sapphire (alumina), fluorine incorporated on the oxygen sublattice complexed with a hydrogen interstitial (F_O–H_i), charge 0 by r2SCAN (remark: such values missed their lab check, which had only other elements) => defect-induced change in the 2p binding energy of one aluminum atom 1.7 Å from the center of the defect (initial-state model, relative to the perfect crystal) 0.28 eV, defect-induced change in the 2p binding energy of one aluminum atom 2.0 Å from the center of the defect (initial-state model, relative to the perfect crystal) 0.17 eV, defect-induced change in the 2p binding energy of one aluminum atom 2.1 Å from the center of the defect (initial-state model, relative to the perfect crystal) 0.09 eV, defect-induced change in the 2p binding energy of one aluminum atom 2.2 Å from the center of the defect (initial-state model, relative to the perfect crystal) 0.41 eV, defect-induced change in the 2p binding energy of one aluminum atom 3.3 Å from the center of the defect (initial-state model, relative to the perfect crystal) 0.11 eV, defect-induced change in the 2p binding energy of one aluminum atom 4.3 Å from the center of the defect (initial-state model, relative to the perfect crystal) 0.20 eV
wurtzite AlN [P63mc], S on N's site, charge +1 by r2SCAN (remark: such values missed their lab check, which had only other elements) => Al 2p binding-energy shift from the defect-free crystal in the initial-state approximation (average of 3 atoms 2.2 Å from the defect center) 0.72 eV, defect-induced change in the 2p binding energy of one aluminum atom 2.3 Å from the center of the defect (initial-state model, relative to the perfect crystal) 0.80 eV, defect-induced change in the 2p binding energy of one aluminum atom 3.1 Å from the center of the defect (initial-state model, relative to the perfect crystal) 0.67 eV